- Si7Ge6Sn in Cm, neutral Si vacancy (site 7 of 7), 42-atom cell, from the pure elements: SevenNet-0 (machine-learned potential) (remark: doubtful: a label or description may not fit the structure that was computed) energy of formation 0.33 eV
- Ge3Si in P3m1, neutral Ge vacancy (site 9 of 9), 36-atom cell, Si-rich: PET-OMat-S (machine-learned potential) energy of formation 2.46 eV
- NbVO5 in #1, neutral oxygen-site vacancy (next to 1 Nb and 2 V), 28-atom cell, chemical potentials of the pure elements: DFT-PBE energy of formation 2.29 eV
- CoNi3Si8 in #221, neutral nickel-site vacancy, 24-atom cell, chemical potentials of the pure elements: MACE-MPA-0 (machine-learned potential) energy of formation 2.47 eV
- MoSTe, neutral Te-on-S antisite in a sheet, 36-atom cell, from the pure elements: MACE-MPA-0 (machine-learned potential) energy of formation 0.69 eV
- InGaB2N4 in #82, neutral indium antisite on the boron site (site 2 of 2), 32-atom cell, chemical potentials of the pure elements: DFT-PBEsol energy of formation 5.52 eV
- MoSiC2 in P3m1, neutral Mo vacancy (site 1 of 2), 32-atom cell, from the pure elements: DFT-r2SCAN energy of formation 3.31 eV
- AlNbCSi in R3m, neutral Si vacancy, 28-atom cell, from the pure elements: DFT-r2SCAN (remark: doubtful: it includes the strain energy of another functional's geometry) energy of formation 1.51 eV
- Si4Ge3Sn in P3m1, neutral Ge vacancy (site 2 of 3), 32-atom cell, from the pure elements: vdW-DF-cx (remark: doubtful: it includes the strain energy of another functional's geometry) energy of formation 2.29 eV
- Sr2MgH6 in #164, neutral lithium interstitial, 27-atom cell, chemical potentials of the pure elements: SCAN (remark: doubtful: it includes the strain energy of another functional's geometry) energy of formation 1.21 eV
- In2AlP2As in #164, neutral aluminum-site vacancy, 24-atom cell, chemical potentials of the pure elements: DFT (LDA) energy of formation 2.59 eV
- Ge3Si3N8 in #146, neutral nitrogen-site vacancy (next to 3 Si), 28-atom cell, chemical potentials of the pure elements: DFT-PBEsol (remark: doubtful) energy of formation 5.22 eV